{"compound": "cubic ordered NiAl1.5In0.5", "space_group": "Pn-3m", "method": "DFT (r2SCAN)", "formation energy [eV per atom]": -0.33}
{"compound": "trigonal CdHgMg4S6 (cadmium mercury magnesium sulfide)", "space_group": "P3m1", "method": "DFT-LDA", "volume [Å³ per atom]": 22.8}
{"compound": "orthorhombic ordered Mg0.75Zn0.25O", "space_group": "Cmmm", "system": "+2% equibiaxial strain in (001), other strain components zero", "method": "G0W0+BSE", "refractive index at 589 nm with excitons": 1.867}
{"compound": "hexagonal intermetallic TiAg3", "space_group": "P63/mmc", "system": "(0001) in-plane biaxial strain of -2%", "method": "optB88-vdW", "density of states within about 0.2 eV of the Fermi level [states/eV per atom]": 1.056, "spin polarisation near the Fermi level [%]": 28.76, "largest spin moment on one atom [μB]": 0.749}
{"compound": "PtNiAl2", "space_group": "I-4m2", "method": "AM05", "remark": "doubtful: it includes the strain energy of another functional's geometry", "energy relative to the Fm-3m structure [meV/atom]": 42.43}
{"compound": "BeZnCdS2Se", "space_group": "P21", "method": "DFT (PBEsol)", "mean electronic relative permittivity": 6.396, "long-wavelength refractive index (mean over directions)": 2.529}
{"compound": "CaF2-type Al2Pt", "system": "[111] axis strained uniaxially by -1.2%", "method": "DFT (PBEsol)", "density of states within about 0.2 eV of the Fermi level [states/eV per atom]": 0.393, "mean Fermi velocity [10⁵ m/s]": 9.902, "energy relative to the unstrained cell [meV/atom]": 1.034, "uniaxial stress, positive in tension [GPa]": -1.538}
{"compound": "NaLiMgTe2", "space_group": "I-4m2", "method": "SCAN+rVV10", "computed smallest direct gap [eV]": 2.478}
{"compound": "tetragonal intermetallic Y3PdCu2", "space_group": "P4/mmm", "method": "DFT (PBEsol)", "bulk modulus [GPa]": 84}
{"compound": "rhombohedral IO3Tl", "space_group": "R3m", "method": "hybrid DFT (HSE06)", "lowest optical phonon at the zone centre (negative if imaginary) [cm⁻¹]": 39.64}
{"compound": "monoclinic Mg2Nb2O7 (magnesium niobium oxide)", "space_group": "C2/m", "method": "DFT (PBEsol)", "lowest optical phonon at the zone centre (negative if imaginary) [cm⁻¹]": 35.45, "mean electronic relative permittivity": 3.766, "long-wavelength refractive index (mean over directions)": 1.941}
{"compound": "rhombohedral In5NP4", "space_group": "R3m", "system": "[0001] axis strained uniaxially by +1.5%", "method": "DFT (r2SCAN)", "remark": "without LO-TO splitting", "highest zone-center phonon frequency [cm⁻¹]": 498}
{"compound": "hexagonal NaZnP (sodium zinc phosphide)", "space_group": "P63/mmc", "method": "MACE-MPA-0 (machine-learned potential)", "remark": "without LO-TO splitting", "highest zone-center phonon frequency [cm⁻¹]": 311}
{"compound": "PtPd3", "space_group": "R-3m", "method": "hybrid DFT (HSE06)", "density of states within about 0.2 eV of the Fermi level [states/eV per atom]": 1.337, "mean Fermi velocity [10⁵ m/s]": 3.858}
{"compound": "C2BiSbO6", "space_group": "R3m", "method": "r²SCAN+D3(BJ)", "volume [Å³ per atom]": 13.1}
{"compound": "tetragonal intermetallic MoCuAl4", "space_group": "I4/mmm", "method": "DFT (r2SCAN)", "resistivity at 300 K [μΩ cm]": 10.7}
{"compound": "NiPd5GeSi2", "space_group": "Amm2", "method": "DFT (r2SCAN)", "volume [Å³ per atom]": 14.0}
{"compound": "cubic LiYPtSi (lithium yttrium platinum silicide)", "space_group": "F-43m", "method": "r²SCAN-L", "volume [Å³ per atom]": 16.8}
{"compound": "triclinic H4K4S3Te", "space_group": "P1", "method": "DFT (r2SCAN)", "static dielectric constant": 7.1}
{"compound": "orthorhombic intermetallic TaPt2", "space_group": "Immm", "method": "DFT (PBEsol)", "remark": "without LO-TO splitting", "highest zone-center phonon frequency [cm⁻¹]": 173}
{"compound": "orthorhombic intermetallic BaCaAg2Sn2", "space_group": "Imm2", "system": "(100) in-plane biaxial strain of -2.25%", "method": "hybrid DFT (HSE06)", "density of states within about 0.2 eV of the Fermi level [states/eV per atom]": 0.220, "energy relative to the unstrained cell [meV/atom]": 7.401, "mean in-plane stress, positive in tension [GPa]": -1.940}
{"compound": "Cu3VO3Te", "space_group": "R3m", "method": "PET-OMAD-S (machine-learned potential)", "volume [Å³ per atom]": 16.0}
{"compound": "rhombohedral CdHfN2 (cadmium hafnium nitride)", "space_group": "R-3m", "system": "(0001) in-plane biaxial strain of +1.6%", "method": "WC", "computed band gap [eV]": 1.52}
{"compound": "orthorhombic CaZnGe (calcium zinc germanide)", "space_group": "Cmcm", "method": "HISS", "volume [Å³ per atom]": 21.9}